Q: What does DD-RSH-CAM + a hydrogenic model with r2SCAN's band mass give for B incorporated on the S sublattice in rhombohedral MoS₂ (on the 3a site with 3 Mo neighbours at a mean 2.40 Å)?
A: The (0/-1) defect level above the top of the valence band is 0.08 eV and the (0/-1) defect level below the bottom of the conduction band is 1.24 eV.

Task: estimate the G0W0 from r2SCAN + r2SCAN relaxation energies result for a Pd interstitial defect in HfZrO₄ (space group No. 65) (remark: a lower state may be missing; less sure for a partly filled d or f shell; the host's gap may be too narrow; not converged with the cell's size; not checked against measurements).
Answer: (+3/+2) defect level above the top of the valence band 1.76 eV and (0/-2) defect level above the top of the valence band 4.78 eV